Compound, Case, Theory, Remark, Result
N diffusion along the coincidence interface of Cu(111) with N-terminated wurtzite AlN(000-1), "13:9 heterointerface supercell, azimuthal angle 13.9°, misfit strain of -2.2% and -2.2% accommodated in AlN", RPBE, the same calculation in r2SCAN missed its lab check; an idealized interface; the cell's two interfaces act on each other across the thin layer, migration barrier of the interstitial N (along [-101]) 0.54 eV; migration barrier of the interstitial N (along [1-21]) 0.54 eV
N diffusion in bulk fcc Cu, -, RPBE, the same calculation in r2SCAN missed its lab check, migration barrier of the interstitial N 0.86 eV
interphase-boundary diffusion of N along coincidence-matched Cu(111)/Ta-terminated WC-prototype TaN(0001), "4:3 heterointerface supercell, azimuthal angle 30°, misfit strain of -0.6% and -0.6% accommodated in TaN", r2SCAN, this method missed its lab check; an idealized interface, migration barrier of the interstitial N (along [-101]) 0.80 eV; migration barrier of the interstitial N (along [1-21]) 0.80 eV